Computed values

## HfZrTiSe5S (Cm)
r2SCAN+D3(BJ) results
remark: doubtful: the cell and its end members may not have kept one structure
ΔE_mix vs. Cm HfZrTiS6 and Cm HfZrTiSe6: 5.197 meV atom⁻¹

## In3Al2P2As3 (R3m), biaxial ε∥ = -0.5%, (0001) plane
HSE06 results
remark: without LO-TO splitting
highest optical phonon frequency at Γ: 439 cm-1